compound	space group	system	method	calculated maximum gap around the Fermi energy [eV]	calculated energy gap between occupied and unoccupied states [eV]	expt.
Na5InO4	Pmmn, No. 59	-	hybrid DFT (HSE06)	3.318	3.318	-
scheelite CaWO4	-	Ba-on-Ca substitution, 25% Ba	HISS	6.736	6.736	-
YAlO3	Pnma	Pd substituting for Al, 12.5% Pd	MVS	3.163	0.727	-
CdIn2Se4	Fmm2, No. 42	Sc-on-In substitution (site 2 of 2), 1 in 8	hybrid DFT (HSE06)	1.922	1.922	undoped CdIn2Se4 (α, P-42m): band gap = 1.55 eV (indirect, photoconductivity)